Relaxed structures from a DFT study of these cases:
- a Ga vacancy with added 3 H near the interface of amorphous Al2O3 on amorphous InGaZnO4
- a Ga vacancy near the interface of amorphous Al2O3 on amorphous InGaZnO4

They can include metastable forms and reference structures, such as a clean host or a free molecule. Learned potentials proposed many of the starting structures, and made any amorphous part.

A periodic cell (Al52Ga19H3In20O158Zn20), relaxed in r2SCAN:
272
Lattice="11 0 0 0 11 0 0 0 25.6374" pbc="T T T"
O 7.585 9.481 0.215
O 0.288 9.916 0.242
Ga 8.303 3.752 0.313
In 2.576 3.946 0.487
Zn 6.946 0.247 0.688
Zn 3.56 0.533 0.679
O 5.714 7.184 0.658
Ga 5.696 5.297 1.083
O 8.967 5.332 1.091
In 3.583 7.512 1.083
O 1.394 7.716 1.128
In 9.417 9.088 1.058
O 5.854 3.222 1.178
In 10.948 6.145 1.164
O 3.841 5.385 1.305
O 3.08 2.199 1.633
O 9.084 2.668 1.615
Zn 10.987 2.892 1.642
O 3.343 9.802 1.589
O 0.402 0.969 1.741
Zn 1.466 9.632 1.854
O 0.925 4.476 2.172
O 5.808 0.279 2.34
O 9.631 7.537 2.54
O 8.79 10.592 2.472
Ga 5.798 2.108 2.579
O 6.389 5.552 2.874
Zn 8.436 5.807 2.953
Ga 10.364 0.302 3.091
O 4.288 7.693 3.099
Ga 2.831 2.021 3.429
Zn 8.836 2.877 3.516
O 0.389 9.722 3.5
In 4.268 9.876 3.49
O 1.043 6.727 3.703
O 7.159 2.062 3.827
O 4.585 2.672 3.889
Zn 4.988 4.683 3.989
Ga 1.335 4.882 3.959
Ga 10.712 7.976 3.986
O 2.883 0.348 4.132
In 7.372 10.91 4.152
O 1.62 3.009 4.349
O 9.315 4.554 4.272
Zn 2.861 7.126 4.289
In 6.011 7.316 4.325
O 10.092 1.462 4.492
O 6.018 9.38 4.46
O 3.198 5.192 4.553
O 7.898 6.906 5.049
Zn 1.591 10.185 5.043
O 2.953 8.836 5.149
Ga 5.677 2.406 5.523
O 6.158 4.207 5.541
O 8.739 10.06 5.522
Zn 0.074 2.973 5.634
O 10.621 8.119 5.783
O 6.529 0.865 5.948
O 0.824 4.912 5.875
In 8.229 4.989 5.982
O 5.035 6.832 6.165
In 2.757 4.035 6.356
In 9.752 0.554 6.507
O 4.096 2.325 6.584
Zn 0.262 6.53 6.735
In 8.635 8.243 6.654
O 0.804 10.74 6.73
O 9.658 2.652 7.008
In 3.845 8.294 6.977
Zn 2.695 0.94 7.104
O 1.432 2.519 7.14
O 4.105 10.401 7.331
O 9.39 6.288 7.397
Zn 5.599 5.425 7.453
O 1.718 7.668 7.624
In 6.307 10.813 7.698
O 7.374 4.471 7.835
O 6.998 8.807 7.898
Ga 0.791 9.285 7.908
O 3.927 4.523 8.005
O 8.38 0.43 8.142
In 8.037 2.571 8.517
O 6.022 1.905 8.636
Ga 4.357 2.758 8.561
O 10.069 9.044 8.59
In 0.203 3.043 8.767
Zn 8.549 5.508 9.036
O 3.27 1.215 9.112
O 4.099 8.343 9.105
Ga 3.797 10.258 9.23
O 5.811 6.134 9.34
O 1.89 9.8 9.349
O 10.864 1.118 9.508
O 9.419 3.798 9.648
Zn 2.257 7.47 9.578
In 6.203 8.147 9.769
O 5.605 10.427 9.857
O 1.669 3.82 9.994
In 9.288 10.914 9.981
Zn 1.566 0.556 10.091
Ga 9.969 7.899 10.102
O 8.321 7.039 10.232
O 0.433 6.877 10.32
O 4.522 3.462 10.396
Ga 4.581 5.359 10.441
Zn 6.045 1.342 10.542
O 8.016 1.508 10.586
O 3.048 6.304 10.876
Ga 2.878 2.97 11.188
O 9.739 9.361 11.278
In 1.184 5.271 11.543
H 3.629 8.773 11.465
O 2.169 1.366 11.685
In 9.211 2.791 11.717
O 3.338 9.653 11.757
O 5.974 8.462 11.945
Zn 7.806 6.265 11.996
O 5.546 5.851 12.109
O 5.226 1.196 12.247
H 5.339 6.812 12.152
O 10.975 3.622 12.259
Zn 5.222 10.274 12.283
O 8.159 4.481 12.401
O 2.831 4.157 12.575
H 3.269 6.921 12.565
O 10.133 1.009 12.745
Ga 0.948 1.259 13.031
Ga 9.83 8.97 13.084
O 8.38 7.729 13.253
Ga 2.311 9.171 13.296
O 3.301 7.489 13.364
O 0.584 8.298 13.365
Zn 4.364 4.751 13.451
O 0.569 5.615 13.583
Ga 5.973 1.972 13.69
Ga 6.713 8.407 13.714
O 7.824 2.143 13.765
O 1.567 10.764 13.925
O 5.911 3.777 14.021
Al 0.085 3.988 14.044
Al 7.777 4.02 14.058
O 6.341 10.176 14.058
O 0.987 2.49 14.343
Al 0.671 6.99 14.585
O 9.535 9.929 14.601
In 9.355 1.051 14.788
O 9.463 3.789 14.841
O 7.497 5.565 15.014
O 3.163 9.218 15.055
O 5.767 7.6 15.197
O 4.161 5.701 15.262
Al 3.7 7.504 15.268
O 5.358 1.419 15.387
O 2.026 6.773 15.645
O 10.26 7.232 15.591
Al 2.012 10.43 15.66
Al 6.241 10.905 15.662
O 3.112 3.408 15.809
Al 5.858 5.697 15.798
Al 8.694 6.48 16.005
Al 1.443 2.523 16.074
O 0.703 4.274 16.05
Al 2.474 5.054 16.05
Al 9.876 8.965 16.063
O 7.875 0.295 16.23
O 2.291 1.005 16.305
Al 4.633 2.751 16.397
O 8.233 8.222 16.353
O 0.518 9.656 16.362
O 10.566 1.872 16.489
Al 9.841 3.572 16.659
O 5.765 4.109 16.751
O 5.568 9.732 16.78
Al 6.558 8.207 16.917
O 8.092 2.81 17.231
O 8.953 5.149 17.176
O 3.979 7.653 17.262
O 6.661 6.384 17.355
Al 7.3 4.333 17.605
O 2.769 10.154 17.664
Al 7.924 1.153 17.773
O 2.537 5.226 17.823
Al 4.228 9.294 17.832
O 4.325 1.949 17.925
O 1.572 2.594 18.048
Al 2.667 1.062 18.138
Al 1.02 9.584 18.075
Al 2.767 6.878 18.328
O 10.345 3.52 18.486
O 10.215 9.099 18.545
O 6.507 0.531 18.638
Al 10.912 1.791 18.616
Al 1.18 4.314 18.628
O 1.404 7.948 18.554
O 6.772 8.498 18.702
O 0.909 0.211 18.814
O 9.348 0.817 18.757
O 0.141 5.753 18.882
Al 7.227 6.784 19.137
Al 9.481 5.05 19.206
O 7.49 4.743 19.319
O 8.965 6.837 19.325
Al 10.718 7.442 19.267
Al 5.145 1.515 19.464
O 4.573 9.339 19.621
Al 9.497 10.3 19.649
Al 6.403 9.966 19.781
O 3.364 0.888 19.876
O 3.485 6.736 19.939
O 1.898 4.249 20.335
O 5.973 6.389 20.343
O 0.47 1.921 20.431
O 6.014 2.802 20.451
O 8.012 10.173 20.507
Al 0.994 0.206 20.709
Al 4.866 7.762 20.741
Al 6.176 4.624 20.781
O 2.087 9.763 20.842
O 5.587 0.35 20.872
O 9.79 4.71 20.937
Al 3.78 10.474 20.94
O 0.128 7.483 20.996
Al 2.97 5.476 21.056
O 10.466 10.371 21.075
Al 1.314 3.004 21.468
O 6.219 8.778 21.454
O 4.398 4.573 21.629
Al 6.614 1.658 21.819
Al 0.073 5.789 21.809
Al 1.681 8.179 21.771
O 3.632 8.243 22.004
Al 7.605 9.617 22.135
O 8.282 2.339 22.249
O 1.844 6.283 22.152
O 7.206 4.856 22.298
Al 8.89 4.194 22.386
O 1.016 0.477 22.525
O 2.709 2.459 22.491
O 0.453 3.978 22.634
O 3.883 10.935 22.755
Al 4.159 3.372 22.913
Al 10.625 10.248 22.866
O 6.997 0.101 23.006
O 9.076 9.08 22.987
O 5.626 2.401 23.125
O 9.802 5.946 23.085
Al 2.485 0.859 23.304
O 0.783 8.864 23.273
O 5.039 6.435 23.599
Al 4.157 7.904 23.635
Al 6.593 5.754 23.709
Al 5.362 10.827 23.744
Al 9.29 7.465 23.763
Al 8.718 1.726 23.873
O 10.014 0.535 24.183
O 9.324 3.546 24.203
O 7.592 7.163 24.194
O 5.372 9.12 24.249
Al 0.11 3.939 24.329
O 4.069 3.476 24.681
O 2.84 8.044 24.765
O 2.158 0.537 24.964
Al 5.724 2.647 25.023
Al 1.056 8.398 25.014
O 6.699 4.601 25.096
O 5.205 0.811 25.227
O 7.514 1.952 25.181
O 1 5.156 25.211
O 10.274 7.67 25.23
Al 6.569 8.218 25.204
O 0.594 2.581 25.346
Al 0.454 0.746 25.507

A periodic cell (Al52Ga19H3In20O158Zn20, charge +1, net moment 1 μB), relaxed in r2SCAN:
272
Lattice="11 0 0 0 11 0 0 0 25.6374" pbc="T T T"
O 7.581 9.485 0.222
O 0.28 9.919 0.247
Ga 8.303 3.752 0.311
In 2.579 3.951 0.493
Zn 6.943 0.252 0.684
Zn 3.551 0.536 0.673
O 5.708 7.191 0.66
Ga 5.698 5.304 1.082
O 8.97 5.331 1.089
In 3.58 7.515 1.087
O 1.392 7.718 1.136
In 9.411 9.087 1.062
O 5.857 3.229 1.179
In 10.948 6.146 1.16
O 3.843 5.386 1.322
O 3.084 2.2 1.637
O 9.083 2.669 1.618
Zn 10.987 2.899 1.639
O 3.337 9.813 1.602
O 0.407 0.975 1.744
Zn 1.46 9.633 1.853
O 0.926 4.482 2.18
O 5.819 0.282 2.355
O 9.625 7.539 2.55
O 8.787 10.595 2.48
Ga 5.79 2.114 2.576
O 6.393 5.564 2.877
Zn 8.44 5.805 2.944
Ga 10.361 0.311 3.084
O 4.289 7.703 3.106
Ga 2.833 2.026 3.432
Zn 8.831 2.885 3.513
O 0.383 9.728 3.504
In 4.269 9.885 3.495
O 1.035 6.732 3.727
O 7.146 2.084 3.837
O 4.585 2.688 3.889
Zn 4.979 4.695 3.973
Ga 1.336 4.886 3.966
Ga 10.704 7.985 3.995
In 7.367 10.915 4.145
O 2.9 0.365 4.168
O 9.318 4.558 4.274
Zn 2.855 7.137 4.285
In 6.017 7.325 4.32
O 1.627 3.015 4.358
O 10.089 1.466 4.493
O 6.009 9.391 4.488
O 3.199 5.204 4.568
Zn 1.589 10.189 5.029
O 7.897 6.915 5.067
O 2.95 8.841 5.16
Ga 5.7 2.418 5.503
O 6.149 4.23 5.549
O 8.72 10.053 5.532
Zn 0.088 2.971 5.637
O 10.623 8.136 5.799
O 0.829 4.908 5.889
O 6.569 0.891 5.96
In 8.237 4.995 5.98
O 5.051 6.837 6.172
In 2.771 4.044 6.365
In 9.748 0.552 6.484
O 4.116 2.325 6.581
Zn 0.256 6.528 6.721
In 8.628 8.239 6.662
O 0.814 10.755 6.726
O 9.684 2.64 7.024
In 3.856 8.29 6.97
Zn 2.704 0.939 7.065
O 1.457 2.526 7.152
O 4.152 10.39 7.327
Zn 5.614 5.391 7.402
O 9.388 6.289 7.41
O 1.72 7.667 7.617
In 6.338 10.805 7.681
O 7.387 4.443 7.831
O 7.008 8.81 7.937
Ga 0.79 9.288 7.877
O 3.956 4.508 8.034
O 8.404 0.421 8.143
In 8.05 2.555 8.518
Ga 4.367 2.722 8.542
O 6.03 1.872 8.65
O 10.091 9.04 8.611
In 0.201 3.031 8.758
Zn 8.535 5.504 9.04
O 3.272 1.196 9.09
O 4.089 8.334 9.124
Ga 3.815 10.27 9.204
O 5.883 6.129 9.312
O 1.901 9.789 9.338
O 10.888 1.127 9.555
Zn 2.235 7.545 9.56
O 9.423 3.794 9.665
In 6.193 8.143 9.794
O 5.595 10.391 9.924
O 1.64 3.878 9.996
In 9.316 10.901 9.975
Zn 1.596 0.546 10.106
Ga 9.996 7.905 10.123
O 8.359 7.038 10.251
O 4.515 3.422 10.408
Ga 4.75 5.273 10.424
O 0.497 6.911 10.37
Zn 6.051 1.325 10.549
O 8.018 1.48 10.583
O 3.156 6.279 10.802
Ga 2.843 3.031 11.199
H 3.553 8.854 11.348
O 9.782 9.368 11.295
In 1.017 5.223 11.551
O 2.164 1.416 11.688
In 9.186 2.758 11.728
H 3.27 6.634 11.714
O 3.305 9.685 11.78
Zn 7.823 6.291 12.017
O 5.877 8.361 12.001
O 5.634 5.757 12.104
O 5.207 1.192 12.239
O 10.966 3.539 12.293
Zn 5.227 10.268 12.269
O 8.203 4.5 12.399
O 2.777 4.277 12.545
O 10.112 0.976 12.767
H 4.329 7.686 12.856
Ga 0.931 1.261 13.027
Ga 9.857 9.016 13.11
O 8.398 7.769 13.242
O 3.485 7.43 13.287
Ga 2.313 9.16 13.313
O 0.617 8.28 13.363
Zn 4.302 4.861 13.464
O 0.386 5.622 13.554
Ga 5.94 2.011 13.66
O 7.791 2.161 13.746
Ga 6.728 8.392 13.732
O 5.886 3.839 13.923
O 1.572 10.767 13.914
Al 7.78 4.036 14.045
O 6.334 10.167 14.032
Al 0.065 3.967 14.089
O 0.994 2.477 14.35
Al 0.612 6.969 14.579
O 9.56 9.931 14.648
In 9.337 1.06 14.798
O 9.437 3.735 14.86
O 7.51 5.581 14.998
O 3.162 9.211 15.036
O 5.769 7.604 15.205
O 4.181 5.706 15.296
Al 3.724 7.513 15.294
O 5.349 1.443 15.355
O 2.045 6.749 15.513
O 10.263 7.238 15.646
Al 6.224 10.916 15.634
Al 2.019 10.443 15.652
O 3.116 3.417 15.797
Al 5.879 5.703 15.803
O 0.703 4.287 15.998
Al 2.474 5.058 16.037
Al 8.686 6.489 16.033
Al 1.447 2.525 16.077
Al 9.889 8.975 16.134
O 7.851 0.31 16.216
O 2.309 1.014 16.302
Al 4.626 2.752 16.396
O 8.226 8.234 16.352
O 0.55 9.657 16.358
O 10.572 1.871 16.501
Al 9.811 3.549 16.678
O 5.791 4.095 16.711
O 5.56 9.739 16.76
Al 6.56 8.223 16.92
O 8.939 5.135 17.175
O 8.09 2.796 17.255
O 3.954 7.665 17.255
O 6.662 6.389 17.35
Al 7.296 4.316 17.619
O 2.784 10.164 17.66
Al 7.911 1.136 17.779
O 2.512 5.25 17.802
Al 4.238 9.303 17.843
O 4.333 1.96 17.926
O 1.576 2.607 18.037
Al 2.673 1.07 18.139
Al 1.043 9.593 18.068
Al 2.766 6.884 18.348
O 10.345 3.522 18.487
O 10.201 9.101 18.486
O 6.496 0.518 18.64
Al 10.91 1.789 18.609
Al 1.177 4.319 18.638
O 1.401 7.953 18.55
O 9.347 0.804 18.744
O 6.756 8.5 18.7
O 0.915 0.216 18.805
O 0.134 5.756 18.873
Al 7.219 6.784 19.14
Al 9.475 5.054 19.208
O 7.483 4.75 19.322
O 8.96 6.844 19.308
Al 10.715 7.444 19.254
Al 5.145 1.517 19.471
O 4.569 9.338 19.628
Al 9.495 10.288 19.635
Al 6.398 9.964 19.796
O 3.368 0.892 19.873
O 3.485 6.733 19.947
O 1.898 4.253 20.334
O 5.969 6.392 20.347
O 0.471 1.924 20.42
O 6.014 2.805 20.452
O 8.014 10.165 20.503
Al 0.992 0.208 20.703
Al 6.169 4.627 20.793
Al 4.864 7.763 20.755
O 2.087 9.766 20.835
O 5.587 0.353 20.877
O 9.784 4.72 20.936
Al 3.777 10.479 20.945
O 0.125 7.49 20.983
Al 2.966 5.478 21.069
O 10.472 10.356 21.056
Al 1.307 3.005 21.468
O 6.218 8.783 21.455
O 4.394 4.574 21.636
Al 6.615 1.662 21.824
Al 0.066 5.798 21.809
Al 1.676 8.185 21.771
O 3.625 8.248 22.008
Al 7.606 9.62 22.138
O 8.281 2.345 22.25
O 1.835 6.29 22.153
O 7.204 4.86 22.302
Al 8.889 4.2 22.39
O 1.008 0.481 22.516
O 2.702 2.462 22.492
O 0.444 3.98 22.631
O 3.878 10.941 22.755
Al 4.154 3.371 22.918
Al 10.621 10.248 22.858
O 6.998 0.105 23.007
O 9.077 9.084 22.986
O 5.622 2.4 23.128
O 9.797 5.952 23.085
Al 2.475 0.86 23.301
O 0.781 8.868 23.272
O 5.037 6.444 23.596
Al 4.152 7.912 23.641
Al 6.59 5.762 23.712
Al 5.359 10.835 23.745
Al 9.286 7.47 23.766
Al 8.719 1.729 23.873
O 10.014 0.536 24.18
O 9.324 3.55 24.206
O 7.588 7.171 24.196
Al 0.111 3.939 24.329
O 5.368 9.128 24.251
O 4.067 3.479 24.685
O 2.836 8.051 24.773
O 2.15 0.534 24.96
Al 5.723 2.652 25.024
Al 1.052 8.403 25.015
O 6.697 4.609 25.098
O 5.204 0.815 25.234
O 7.514 1.957 25.182
O 1.004 5.156 25.212
O 10.274 7.671 25.232
Al 6.564 8.226 25.205
O 0.592 2.582 25.348
Al 0.448 0.748 25.505

A periodic cell (Al52Ga19H3In20O158Zn20, charge +1, net moment 1 μB), relaxed in r2SCAN:
272
Lattice="11 0 0 0 11 0 0 0 25.6374" pbc="T T T"
O 7.574 9.482 0.212
O 0.276 9.917 0.24
Ga 8.296 3.747 0.304
In 2.572 3.946 0.482
Zn 6.94 0.249 0.675
Zn 3.549 0.529 0.664
O 5.704 7.188 0.658
Ga 5.69 5.3 1.074
O 8.964 5.324 1.088
In 3.572 7.508 1.076
O 1.384 7.715 1.128
In 9.405 9.084 1.05
O 5.853 3.222 1.173
In 10.94 6.144 1.153
O 3.836 5.38 1.314
O 3.078 2.195 1.626
O 9.071 2.661 1.612
Zn 10.975 2.894 1.631
O 3.331 9.807 1.589
O 0.399 0.972 1.739
Zn 1.454 9.631 1.847
O 0.914 4.476 2.172
O 5.811 0.276 2.345
O 9.614 7.537 2.54
O 8.777 10.592 2.469
Ga 5.779 2.107 2.569
O 6.38 5.555 2.873
Zn 8.429 5.803 2.941
Ga 10.351 0.305 3.076
O 4.269 7.696 3.098
Ga 2.816 2.014 3.418
Zn 8.812 2.877 3.503
O 0.374 9.724 3.498
In 4.256 9.877 3.483
O 1.022 6.726 3.715
O 7.13 2.073 3.839
O 4.568 2.676 3.881
Zn 4.965 4.683 3.963
Ga 1.323 4.882 3.954
Ga 10.695 7.982 3.984
O 2.882 0.352 4.148
In 7.351 10.903 4.133
O 9.301 4.546 4.272
Zn 2.84 7.132 4.279
In 5.994 7.313 4.312
O 1.619 3.009 4.352
O 10.076 1.459 4.487
O 5.996 9.378 4.472
O 3.185 5.197 4.556
Zn 1.577 10.187 5.029
O 7.877 6.902 5.053
O 2.93 8.832 5.16
Ga 5.677 2.401 5.493
O 6.127 4.214 5.543
O 8.711 10.047 5.513
Zn 0.059 2.967 5.612
O 10.61 8.124 5.788
O 6.516 0.856 5.945
O 0.81 4.901 5.878
In 8.21 4.984 5.971
O 5.027 6.838 6.169
In 2.748 4.018 6.338
In 9.73 0.543 6.479
O 4.094 2.301 6.579
In 8.61 8.233 6.639
Zn 0.239 6.52 6.714
O 0.794 10.742 6.727
O 9.652 2.638 7.009
In 3.819 8.274 6.976
Zn 2.675 0.925 7.097
O 1.427 2.507 7.132
Zn 5.589 5.4 7.405
O 9.37 6.284 7.396
O 4.087 10.362 7.37
O 1.7 7.659 7.638
In 6.291 10.794 7.682
O 7.359 4.447 7.827
O 6.986 8.797 7.912
Ga 0.777 9.283 7.889
O 3.923 4.505 8
O 8.368 0.422 8.126
In 8.022 2.556 8.513
Ga 4.362 2.731 8.522
O 6.012 1.87 8.644
O 10.058 9.056 8.584
In 0.161 3.026 8.723
Zn 8.523 5.497 9.025
O 3.251 1.217 9.12
O 4.032 8.283 9.159
O 5.822 6.141 9.305
Ga 3.764 10.244 9.259
O 1.862 9.798 9.354
O 10.848 1.134 9.548
Zn 2.251 7.456 9.58
O 9.4 3.792 9.652
In 6.208 8.144 9.782
O 5.576 10.382 9.854
O 1.602 3.851 9.966
In 9.277 10.903 9.955
Zn 1.545 0.55 10.104
Ga 9.962 7.923 10.086
O 8.343 7.029 10.234
O 0.456 6.92 10.302
O 4.507 3.45 10.375
Ga 4.619 5.333 10.392
Zn 6.035 1.304 10.539
O 8.002 1.483 10.584
O 3.019 6.2 10.865
Ga 2.837 2.987 11.08
O 9.741 9.37 11.277
In 1.031 5.269 11.492
H 3.642 8.789 11.477
O 2.158 1.417 11.679
In 9.184 2.766 11.723
O 3.337 9.671 11.746
Zn 7.884 6.278 12.013
O 5.975 8.44 11.952
O 5.514 5.838 12.073
H 5.348 6.809 12.123
O 5.22 1.18 12.24
O 10.935 3.638 12.267
Zn 5.224 10.26 12.307
O 8.146 4.482 12.386
O 2.85 4.269 12.472
H 3.238 6.9 12.595
O 10.142 1.024 12.769
Ga 0.953 1.274 13.044
Ga 9.84 8.994 13.089
O 3.324 7.514 13.346
O 8.395 7.742 13.252
O 0.592 8.311 13.349
Ga 2.312 9.188 13.294
Zn 4.405 4.804 13.44
O 0.565 5.638 13.551
Ga 5.971 1.961 13.678
O 7.823 2.149 13.746
Ga 6.724 8.404 13.726
O 1.576 10.784 13.923
O 5.9 3.767 13.99
Al 7.765 4.029 14.049
Al 0.08 4.019 14.065
O 6.348 10.177 14.055
O 1.088 2.569 14.286
Al 0.668 7.005 14.574
O 9.538 9.927 14.614
In 9.332 1.04 14.791
O 9.452 3.813 14.826
O 7.483 5.58 14.994
O 3.176 9.235 15.036
O 4.168 5.714 15.238
O 5.765 7.612 15.197
Al 3.706 7.522 15.266
O 5.356 1.424 15.375
O 2.032 6.783 15.617
O 10.262 7.236 15.585
Al 2.028 10.441 15.665
Al 6.232 10.907 15.661
O 3.123 3.431 15.797
Al 5.858 5.72 15.81
O 0.702 4.298 16.007
Al 2.474 5.071 16.043
Al 8.693 6.483 15.991
Al 1.45 2.543 16.053
Al 9.882 8.967 16.088
O 7.865 0.297 16.227
O 2.296 1.026 16.289
O 8.231 8.223 16.341
O 0.533 9.659 16.347
O 10.575 1.893 16.412
Al 4.635 2.761 16.388
Al 9.824 3.573 16.646
O 5.77 4.119 16.733
O 5.565 9.735 16.777
Al 6.565 8.22 16.923
O 8.091 2.81 17.214
O 8.943 5.151 17.16
O 3.969 7.659 17.251
O 6.654 6.397 17.354
Al 7.298 4.333 17.602
O 2.771 10.166 17.637
Al 7.918 1.157 17.77
O 2.529 5.238 17.811
Al 4.225 9.299 17.831
O 4.325 1.964 17.916
O 1.564 2.607 18.029
Al 2.668 1.077 18.126
Al 1.024 9.594 18.063
Al 2.764 6.886 18.329
O 10.338 3.52 18.465
O 1.401 7.957 18.545
O 10.205 9.105 18.504
O 6.502 0.538 18.63
Al 10.919 1.803 18.635
Al 1.181 4.324 18.628
O 9.357 0.821 18.732
O 6.777 8.508 18.701
O 0.914 0.221 18.801
O 0.135 5.756 18.863
Al 7.225 6.79 19.137
Al 9.476 5.055 19.2
O 7.49 4.748 19.311
O 8.964 6.843 19.314
Al 10.716 7.446 19.254
Al 5.141 1.524 19.459
O 4.569 9.343 19.614
Al 9.494 10.302 19.63
Al 6.4 9.972 19.782
O 3.361 0.895 19.861
O 3.483 6.739 19.935
O 1.895 4.255 20.329
O 5.971 6.394 20.339
O 0.472 1.927 20.425
O 6.011 2.809 20.444
O 8.012 10.189 20.498
Al 0.997 0.206 20.7
Al 4.864 7.767 20.74
Al 6.17 4.629 20.781
O 2.09 9.766 20.83
O 5.582 0.357 20.864
O 9.79 4.712 20.927
Al 3.78 10.484 20.933
O 0.128 7.487 20.981
Al 2.967 5.482 21.056
O 10.47 10.365 21.053
O 6.218 8.788 21.442
Al 1.311 3.01 21.467
O 4.394 4.577 21.627
Al 6.611 1.664 21.814
Al 0.069 5.795 21.804
Al 1.68 8.184 21.764
O 3.628 8.244 22.001
O 1.838 6.287 22.148
Al 7.605 9.625 22.127
O 8.279 2.344 22.241
O 7.203 4.86 22.293
Al 8.888 4.2 22.379
O 1.01 0.48 22.512
O 2.704 2.463 22.486
O 0.446 3.981 22.629
O 3.879 10.94 22.747
Al 4.154 3.376 22.91
Al 10.62 10.248 22.852
O 6.993 0.106 22.999
O 9.074 9.083 22.975
O 5.621 2.405 23.12
O 9.794 5.95 23.074
Al 2.478 0.859 23.296
O 0.779 8.868 23.265
O 5.034 6.438 23.599
Al 4.149 7.905 23.633
Al 6.589 5.757 23.704
Al 5.357 10.829 23.737
Al 9.282 7.469 23.755
Al 8.714 1.727 23.864
O 10.011 0.536 24.172
O 9.32 3.548 24.199
O 7.586 7.166 24.19
O 5.363 9.123 24.244
Al 0.106 3.938 24.325
O 4.064 3.478 24.678
O 2.831 8.045 24.764
O 2.147 0.533 24.954
Al 5.718 2.648 25.016
Al 1.047 8.4 25.007
O 6.693 4.605 25.093
O 5.201 0.812 25.224
O 7.51 1.954 25.173
O 0.997 5.154 25.208
O 10.268 7.669 25.223
Al 6.559 8.22 25.198
O 0.587 2.58 25.343
Al 0.444 0.746 25.498
